Simulation summary

| compound | system | functional | remark | log10 of the uptake rate on Mo(110) over that on HfO2 (250 °C) |
|---|---|---|---|---|
| clean molybdenum (110) versus OH-terminated amorphous HfO2 (6.7 OH/nm²) | initial uptake of MoO2Cl2 after the inhibitor (dimethylamino)trimethylsilane (100 Pa; a layer with a one-molecule gap in each cell wherever it stays), precursor at 10 Pa | transition-state theory on rev-vdW-DF2//r²SCAN+rVV10 (no better than guessing on published processes) | this method missed its lab check on sticking probabilities; first steps on ideal surfaces, not a film's selectivity; one patch of a glass that a learned potential made; this approach missed its lab check on selectivity; uptake on Mo(110) may be too high | 0.6 |